{"compound": "Ga2TeSH2", "space_group": "No. 1", "method": "HISS", "remark": "doubtful: it includes the strain energy of another functional's geometry", "mixing enthalpy with respect to P1 GaSH and P1 GaTeH [meV atom⁻¹]": 28.18}